Calculated properties

CuGaGeSiAsP$_3$ (1$\bar{1}$0) surface (P1) by r2SCAN (remark: may be polar) -> specific surface energy 0.9 J m⁻²
ZnHf$_2$Zr$_3$Ta$_2$O$_{16}$ (P1), temperature: 300 by HSE06 -> lattice thermal conductivity along the most conductive direction at 300 K from the Boltzmann transport equation with HSE06 4.39 W m⁻¹ K⁻¹, direction-averaged LTC in the isotopically pure limit at 300 K (phonon BTE at the HSE06 level) 3.74 W m⁻¹ K⁻¹, four-phonon scattering fraction for heat-carrying phonons at 300 K (BTE, HSE06) 7.9 %, mean free path above which phonons carry half of the heat at 300 K (Boltzmann transport, HSE06) 23.3 nm, a-axis lattice thermal conductivity at 300 K (BTE, HSE06) 3.14 W m⁻¹ K⁻¹, κ$_L$ along b at 300 K (BTE, HSE06) 3.74 W m⁻¹ K⁻¹
LiBO$_2$ (lithium metaborate) (P$\bar{4}$m2), temperature: 300, grain: 20 by Boltzmann equation in PET-MAD, on a structure that the potential relaxed and DFT didn't -> mean phonon thermal conductivity κ$_{ph}$ at 300 K and 20 nm grain size from the Boltzmann transport equation with a machine-learned interatomic potential 31.53 W m⁻¹ K⁻¹
Mg2Ni3O8 (C2/m), (201) surface, no spin by r2SCAN+U -> specific surface energy 1.8 J m⁻²
Cr2MoCN2 (#194) by r2SCAN -> shear modulus G 169 GPa, modulus of elasticity in tension 420 GPa
Sr$_4$Au$_2$BiSb (P4/mmm) by r2SCAN+rVV10 -> net spin moment 0.0 μB per atom
TiTaVO6 (P42nm) by r2SCAN (remark: without LO-TO splitting) -> top zone-centre optical mode 835 1/cm
CuAlAs$_4$ (Pc) by HSE06 (remark: without LO-TO splitting) -> top zone-centre optical mode 368 1/cm
ZnI$_2$ (zinc diiodide) (Ibam), (120) facet by r2SCAN+rVV10 -> specific surface energy 0.1 J m⁻²
Au$_3$Hg (P6$_3$/mmc) by G0W0 from r2SCAN -> τ$_e$ at 2 eV (G₀W₀) 16.2 fs, single-shot GW inelastic MFP of excited electrons at 2 eV 19.2 nm, single-shot GW inelastic MFP of excited electrons at 5 eV 4.4 nm, quasihole lifetime at 2 eV from one-shot GW 23.0 fs, hot-hole inelastic mean free path λ$_h$ at 2 eV from one-shot GW 13.6 nm
beta-ditantalum nitride (11$\bar{2}$1) surface by r2SCAN -> work function Φ 4.2 eV
GaP (gallium(III) phosphide) (P4$_2$/mnm), temperature: 300, bands: hse06, carriers: holes, doping: 19 by perturbation theory (r2SCAN) -> high-frequency dielectric constant used as input to AMSET 8.9